Calculated properties

Au (gold) (Fm-3m, cubic), vacancy-mediated jump of one Mo solute atom into an adjacent vacant Au site, 2.92 Å hop along (0, 0.5, 0.5) in fractional coordinates
functional: r2SCAN + a wind-force scattering model
remark: this method missed its lab check; the functionals differ widely; not relaxed in its magnetic state; may depend on the cell's size
electron-wind parameter K = ρZ_wind for I ∥ jump vector, counted negative when the wind drives the atom along the electron flow: -269 uOhm cm

Ru (ruthenium) (P63/mmc, hexagonal), vacancy-mediated jump of one Zr solute atom into an adjacent vacant Ru site, 2.64 Å hop along (0.33, 0.67, 0.5) in fractional coordinates
functional: PBEsol + a wind-force scattering model
remark: the same calculation in r2SCAN missed its lab check; its sign is often wrong in transition metals
electron-wind parameter K = ρZ_wind for I ∥ jump vector, counted negative when the wind drives the atom along the electron flow: 75 uOhm cm